Calculations on L12 CoPt3 (+3% biaxial strain in the (001) plane, other dimensions held) with r2SCAN+rVV10 yield a calculated VBM–CBM gap of 0.00 eV. With r2SCAN+D3(BJ), we obtain for tetragonal Cs2K2OAt2 (I4/mmm, no. 139) a cell volume per atom of 41.1 Å³/atom. Calculations on orthorhombic In6PSb5 (Pmm2, no. 25) with PBEsol yield a lowest optical phonon frequency at Γ (imaginary shown as negative) of 31.94 cm-1, an orientation-averaged phonon thermal conductivity at 300 K of 7.241 W/m·K and a κl,avg (300 K, no isotope scattering) of 7.262 W/m·K. With optPBE-vdW, we obtain for hexagonal ZrCuSn (P63mc, no. 186) a cell volume per atom of 19.2 Å³/atom.